- dried amorphous SiO2 surface with strained, exposed Si and a free OH density of 1.4 nm⁻², surface O atom (bonded to Si, and to Si of the adsorbate; 0.9 Å below the adsorbate-free surface's top heavy atom) beside reacted SiHMe3 (split into C3H9Si (on O) and H (on Si)), areal coverage of 0.69 per square nanometer: PBEsol ΔSCF on r2SCAN+rVV10 geometries (remark: its lab check passed, but had no case like this; one small patch, and a learned potential made the glass; the surface is metastable, as it has a lower form; other products may be lower) core-level O 1s binding energy (from the vacuum level of the adsorbate-free surface, calibrated to one measured line) 537.45 eV, core-level O 1s binding-energy shift (relative to the substrate's own line) -0.72 eV
- GaInO4Zn (R3m, No. 160), Y-for-Zn substitution, modeled as ordered, charge state q = +1: DFT (r2SCAN) on-site force constant of Y (softest direction) 18.2 eV/Å², on-site force constant of Y (intermediate direction) 18.2 eV/Å², on-site force constant of Y (stiffest direction) 22.1 eV/Å²